crystal  case  method  remark  e²qQ/h (⁹¹Zr) [MHz]
m-ZrO2  vacancy-vacancy pair (VO–VO), charge -1, spin 1/2, on the O site with 4 Zr at a mean 2.21 Å and the O site with 4 Zr at a mean 2.21 Å, about Ci symmetry, nucleus: Zr with 7 O at 2.05 to 2.28 Å, 4.07 Å from the atom with the most spin, mean of 2 alike  DD-PBE0 on HSE06 geometries  not checked against measurements  -23.7